Within optB88-vdW//rev-vdW-DF2, the reaction W((CH3)3CN)2(CH3NCH2)(N(CH3)2)* → W((CH3)3CN)2(N(CH3)2)* + CH3NCH2* on Si-terminated tetragonal WSi2(112) (remark: the same calculation in rev-vdW-DF2 missed its lab check; the barrier may be too low, as DFT didn't follow the whole path) is found to have a forward activation barrier from the adsorbed reactant of 0.40 eV.

Within CCSD(T)//ωB97X-D3(BJ), the gas-phase DEA reaction CClI3 + e⁻ → CClI2⁻ + I (remark: not checked against measurements) is found to have a thermochemical threshold Eth(0 K) of -0.79 eV.

the reaction Ru(C2H4)Cp(CO)2* → RuCp(CO)2* + C2H4* on Ru(0001) was studied in rev-vdW-DF2 (remark: this method missed its lab check; the barrier may be far too high, as the path may not begin at the reactant's lowest pose), where its forward activation barrier from the adsorbed reactant equals 1.17 eV.

Within optB88-vdW//rev-vdW-DF2, a cyclopentadienyl overlayer on Al3Ti(110) (Al-terminated) (1.4 nm² surface supercell) (remark: not checked against measurements; the surface itself rearranges) is found to have a ΔEf per adsorbate at 5.7 nm^-2 vs. CH4(g) and H2(g), mean of 5.96 eV.